Q: What does r²SCAN give for Sc4TeSe5 (space group C2) (ε_[100] = +2.4%, uniaxial) (remark: doubtful)?
A: The electron effective mass is 1.26 m0.

Task: estimate the r²SCAN result for β-zinc pyrovanadate (shear strain of +3.6% between the [010] and [100] directions) (remark: doubtful: the cells may differ in a second way, such as a distortion that only some of them made, so their differences needn't come from the stated change).
Answer: electron effective mass 1.45 m0